monoclinic cesium rubidium vanadium sulfide (CsRbVS3) in C2/m, monoclinic, at T = 300 K by r²SCAN+rVV10 → phonon frequency below which 50% of the heat is carried for a grain size of 100 nm 32 cm-1, phonon frequency below which 90% of the heat is carried for a grain size of 100 nm 70 cm-1
Sr2SnO2Se2 in C2/m, at 300 K by r²SCAN → phonon frequency below which 50% of the heat is carried for a grain size of 100 nm 72 cm-1, phonon frequency below which 90% of the heat is carried for a grain size of 100 nm 361 cm-1
orthorhombic gallium tantalum oxide (GaTaO4) in Pnc2, orthorhombic, at T = 600 K by r²SCAN → phonon frequency below which 50% of the heat is carried for a grain size of 100 nm 86 cm-1, phonon frequency below which 90% of the heat is carried for a grain size of 100 nm 376 cm-1
hexagonal silver copper gallium oxide (AgCuGa2O4) in P-6m2, hexagonal, at T = 600 K by r²SCAN → phonon frequency below which 50% of the heat is carried for a grain size of 100 nm 116 cm-1, phonon frequency below which 90% of the heat is carried for a grain size of 100 nm 292 cm-1
cubic silver gallium chromium selenide (AgGaCr4Se8) in F-43m, cubic, at T = 300 K by r²SCAN → phonon frequency below which 50% of the heat is carried for a grain size of 100 nm 50 cm-1, phonon frequency below which 90% of the heat is carried for a grain size of 100 nm 126 cm-1
tetragonal silver copper vanadium selenide (AgCu2VSe4) in P-42m, tetragonal, at T = 600 K by r²SCAN → phonon frequency below which 50% of the heat is carried for a grain size of 100 nm 31 cm-1, phonon frequency below which 90% of the heat is carried for a grain size of 100 nm 68 cm-1
monoclinic scandium selenide (ScSe2) in C2/m, monoclinic, at T = 600 K by r²SCAN → phonon frequency below which 50% of the heat is carried for a grain size of 100 nm 65 cm-1, phonon frequency below which 90% of the heat is carried for a grain size of 100 nm 138 cm-1
tetragonal B1 F5 Pd1 in P4/n, tetragonal, at T = 300 K by r²SCAN → phonon frequency below which 50% of the heat is carried for a grain size of 100 nm 59 cm-1, phonon frequency below which 90% of the heat is carried for a grain size of 100 nm 198 cm-1